Within HSE06 ΔSCF on r²SCAN+rVV10 geometries, an F atom (bonded to 3 La of the surface; F-surface La 2.45 to 2.60 Å; one of 2 alike) of reacted NF3 (split into NO (with O from the slab, on La and O) and 3 × F (on La)) on clean hexagonal La$_{2}$O$_{3}$(0001) (coverage 0.83 per nm²) (remark: its lab check passed, but had no case like this; other products may be lower; a little less sure, as it converged slowly) is found to have a F 1s core ionization energy (relative to the vacuum level of the surface with no adsorbate, calibrated using one experimental peak) of 688.03 eV.